r2SCAN run on SiO2 on Si(001), model 3, Si dangling bond (backed by three Si, a centre of the Pb family) with added Cl near the interface, 0.9 Å into the Si from interface 1 (remark: one site in one model; shallow levels aren't counted; a lower structure may be missing) finished: charge state of lowest formation energy over the whole Si band gap = 0.00 e